Simulation summary

c-BN(110) covered by IrTe₂; r²SCAN; interface energy: 3.11 J/m²
Si₂N₂O(110)/CoAl(110) interface; r²SCAN+rVV10 (remark: this method failed its lab check); work of separation: 1.87 J/m²; work of adhesion (at most twice the metal's surface energy): 1.87 J/m²; contact angle: 107 degrees
monolayer PdSe2 on Cu(111); r²SCAN+rVV10 (remark: the sheet didn't stay whole); unrelaxed work of separation: 1.892 J/m²; spacing: 2.111 Å; work function of the contact: 4.949 eV; change of vacuum level on adding the sheet: 0.076 eV
KSbO3/Sr0.5Ca0.5Sn0.5Ti0.5O3 on SrTiO3(001); a dielectric-dependent hybrid+SOC; hole barrier from the first layer into the second: -0.221 eV; calculated first layer's gap: 1.436 eV; calculated second layer's gap: 5.179 eV
AlₓGa₁₋ₓSb (x = 0.0625)/AlₓGa₁₋ₓSb (x = 0.1875) interface, (001) orientation, at the in-plane lattice constant of InAs; HSE06+SOC; electron barrier from the first layer into the second: 0.106 eV; hole barrier from the first layer into the second: 0.053 eV; calculated first layer's gap: 0.652 eV; calculated second layer's gap: 0.810 eV
ZnO(112̄0) on GaP(100); r²SCAN+rVV10 with HSE06 band edges (remark: this method missed its lab check); conduction offset (film less substrate): -1.15 eV
film of Zr₅Si₃(101̄0) on ZrW₂(110); r²SCAN+rVV10; work of separation: 5.84 J/m²; shortest distance across: 2.49 Å; contact potential: 0.34 eV
Si(001) covered by Ti₃Au; r²SCAN with HSE06 band edges (remark: this method failed its lab check); electron barrier: 0.30 eV; hole barrier: 0.82 eV